DFT results

When the reaction Si-O + NH3 → Si-NH2 + H-O of one molecule with one Si-O bond in SiOₓ glass (x = 1.5, simulated as Si44O66) (at one 1.62 Å bond picked as typical, with the attacked Si bonded to 3 O and 1 Si, and the leaving O to 2 Si at an angle of 150° to the bond, in the product) is calculated with r²SCAN+rVV10 (remark: the glass is a bond-switching model; other bonds change too), the distance of the departing oxygen atom from the attacked silicon atom is 2.80 Å, the separation between the Si under attack and the incoming molecule's N is 1.80 Å, the interatomic distance between the reacting molecule's N and the migrating H is 3.29 Å and the internuclear distance r from the migrating H to the leaving-group O is 0.97 Å. When the reaction Si-O + NH3 → Si-NH2 + H-O of one molecule with one Si-O bond in non-crystalline Zn2SiO4 (at one 1.63 Å bond picked as typical, with the attacked Si bonded to 4 O, and the leaving O to 1 Si and 2 Zn at angles of 124° and 129° to the bond, in the product) is calculated with r²SCAN+rVV10 (remark: a learned potential made the glass; other bonds change too; the attacked bond doesn't fully break), the distance of the departing oxygen atom from the attacked silicon atom is 1.83 Å, the separation between the Si under attack and the incoming molecule's N is 1.87 Å, the interatomic distance between the reacting molecule's N and the migrating H is 3.39 Å and the internuclear distance r from the migrating H to the leaving-group O is 0.98 Å.